{"compound": "hexagonal lanthana", "space_group": "P-3m1, no. 164", "system": "fluorine on the oxygen site next to nitrogen on the oxygen site (F_{O}–N_{O}), charge -2, on the O site with 6 La at 2.73 Å and the O site with 4 La at 2.37 to 2.45 Å", "method": "r²SCAN", "remark": "such values missed their lab check, which had only other elements", "initial-state La 3d binding-energy shift from the perfect crystal (one atom 2.1 Å from the defect's centre) [eV]": -0.67, "initial-state La 3d binding-energy shift from the perfect crystal (one atom 2.2 Å from the defect's centre) [eV]": -0.59, "initial-state La 3d binding-energy shift from the perfect crystal (one atom 2.8 Å from the defect's centre) [eV]": -0.05, "initial-state La 3d binding-energy shift from the perfect crystal (one atom 3.4 Å from the defect's centre) [eV]": -0.15, "initial-state La 3d binding-energy shift from the perfect crystal (one atom 3.5 Å from the defect's centre) [eV]": -0.53, "initial-state La 3d binding-energy shift from the perfect crystal (one atom 3.7 Å from the defect's centre) [eV]": -0.45}